Calculated properties

amorphous In-Ga-Zn-O (In:Ga:Zn = 2:1:2), O atom (bonded to 2 In, 1 Ga and 1 Zn; 3.25 Å from the defect) at interstitial H (charge -1; as a hydroxyl; nearest metals Zn at 2.4 Å, Zn at 2.5 Å, In at 2.7 Å, In at 2.9 Å and In at 3.0 Å); r2SCAN meta-GGA (remark: not checked against measurements; a learned potential made the glass; it may ionize in a larger cell; metals trap two of the electrons, and in HSE06 such forms are almost never as stable as charge +1; includes a lasting rearrangement of the glass; without the cell's charged background, about 0.2 eV higher per unit of positive charge; with the core hole its sign may differ); initial-state O 1s binding-energy shift (relative to its element's mean in the defect-free film): -0.61 eV; initial-state O 1s binding-energy shift (relative to the same atom without the defect): 0.03 eV
Mg on Ru's site in amorphous Ru50Ti50, mean over sites; r2SCAN meta-GGA (remark: this method missed its lab check; a learned potential made the glass; only 2 sites gave a value; sites were chosen for an easy hop of the host's atom); activation energy of the vacancy hop relative to Ru's own (barrier difference less binding): -0.08 eV
amorphous In-Zn oxide (In:Zn = 1:2), O atom (bonded to 3 In and 1 Zn; to 3 In without the defect; 3.51 Å from the defect) at interstitial H (charge +1; as a hydroxyl; nearest metals Zn at 2.3 Å, In at 2.5 Å, In at 2.6 Å, In at 2.8 Å and In at 2.9 Å); r2SCAN meta-GGA (remark: such values missed their lab check; a learned potential made the glass); quadrupole coupling C_Q of ¹⁷O: 3.64 MHz; field-gradient asymmetry η: 0.51
the reaction Cu(P(CH3)3)(acac)* → Cu(acac)* + P(CH3)3* on Al/Cu-terminated η2-CuAl(001) (axes b < c < a), acac: acetylacetonate; rev-vdW-DF2; Cu-P distance in the transition state (breaking bond): 3.60 Å; magnitude of the transition state's imaginary frequency (rigid slab): 63 cm-1; net Bader charge on the adsorbate in the transition state: -1.44 e; zero-point correction to the forward barrier: -0.03 eV